Ti-doped m-Hf0.5Zr0.5O2 (P21/c), 12.5 cat% Ti, in-plane lattice fixed to the polar phase's (111) plane at +2% biaxial strain, most stable orientation of this phase, one Hf14Zr14Ti4O64 special quasirandom structure; DFT (LDA) (remark: not checked against measurements); mean static dielectric constant at fixed strain: 22.3; strain-clamped static relative permittivity normal to the film, long axis at about 55° and twofold axis at about 55° to the normal, which lies in the obtuse angle: 23.4; direction-averaged optical permittivity: 5.60; lowest principal static dielectric constant at constant strain: 17.6; intermediate principal static dielectric constant at constant strain: 24.5; ε_max^S (static, largest principal value): 24.6
anatase TiO2 co-doped with 4 Zn and 8 Sb on Ti sites per 12 formula units, single-domain Cm phase, lowest-energy configuration sampled, clamped at its stress-free lattice, 0 K, parent anatase axes ordered a ≤ b; DFT (LDA) (remark: the same calculation in r2SCAN+rVV10 missed its lab check; the gap is narrow, which makes responses unsure); ⟨ε_s⟩: 10.9; static dielectric constant along a: 11.4; static permittivity in the b direction: 11.5; static dielectric constant along c: 9.66
8-formula-unit perovskite BaTiO3 cell containing 1 Bi and 1 Na in place of Ba atoms, most stable ordering found, relaxed to zero stress, space group P4mm, pc axes ordered a ≤ b ≤ c, single domain at 0 K, clamped lattice; DFT (LDA) (remark: the same calculation in r2SCAN+rVV10 missed its lab check; a very soft mode makes the permittivity uncertain along one axis; functionals give different space groups; the cell is polar, so this may be a frozen ferroelectric's response); ⟨ε_s⟩: 322; static dielectric constant along a: 469; static permittivity in the b direction: 469; static dielectric constant along c: 26.2
polar orthorhombic (Pca21) ZrO2 with Ge on 6.25% of the cation sites and Sn on 6.25% of the cation sites, stress-free, one quasi-random Zr28Ge2Sn2O64 cell; DFT-r2SCAN (remark: the polar phase is strongly distorted); mean static dielectric constant at fixed strain: 30.8; static dielectric tensor component ε_11 at fixed strain, with 1 along the long axis a: 19.8; static dielectric tensor component ε_22 at constant strain: 31.8; static dielectric tensor component ε_33 at fixed strain, with 3 along the polar axis c: 40.8
polar orthorhombic (Pca21) Hf0.5Zr0.5O2 with Ba on 3.12% of the cation sites and W on 3.12% of the cation sites, stress-free, one quasi-random Hf15Zr15BaWO64 cell; DFT-PBEsol; mean static dielectric constant at fixed strain: 26.5; static dielectric tensor component ε_11 at fixed strain, with 1 along the long axis a: 23.0; static dielectric tensor component ε_22 at constant strain: 29.5; static dielectric tensor component ε_33 at fixed strain, with 3 along the polar axis c: 27.0
polar orthorhombic (Pca21) Hf0.5Zr0.5O2 with Y on 6.25% of the cation sites and Cl on 3.12% of the anion sites, stress-free, one quasi-random Hf15Zr15Y2O62Cl2 cell; DFT-r2SCAN; mean static dielectric constant at fixed strain: 24.2; static dielectric tensor component ε_11 at fixed strain, with 1 along the long axis a: 21.1; static dielectric tensor component ε_22 at constant strain: 25.7; static dielectric tensor component ε_33 at fixed strain, with 3 along the polar axis c: 25.8
polar Pca2₁ ZrO2 with cation-site Sc and anion-site H fractions of 3.12% and 1.56% respectively, 0 GPa, Zr31ScO63H quasirandom supercell, single configuration; DFT-r2SCAN; mean static dielectric constant at fixed strain: 25.5; static dielectric tensor component ε_11 at fixed strain, with 1 along the long axis a: 21.6; static dielectric tensor component ε_22 at constant strain: 27.3; static dielectric tensor component ε_33 at fixed strain, with 3 along the polar axis c: 27.5
Ba-doped monoclinic HfO2 (P21/c) with Ba on 6.25% of cation sites and charge-compensating vacancies on 3.12% of O sites, in-plane lattice fixed to the polar phase's (111) plane at -2% biaxial strain, most stable orientation of this phase, one Hf30Ba2O62 special quasirandom structure; r2SCAN+rVV10 (remark: not checked against measurements; the monoclinic phase is strongly distorted); mean static dielectric constant at fixed strain: 20.3; static permittivity normal to the film at fixed strain, with its long axis at about 55° to the film's normal, its twofold axis at about 55° to the film's normal and the normal within its acute angle: 19.9; direction-averaged optical permittivity: 4.53; lowest principal static dielectric constant at constant strain: 15.6; intermediate principal static dielectric constant at constant strain: 19.9; ε_max^S (static, largest principal value): 25.5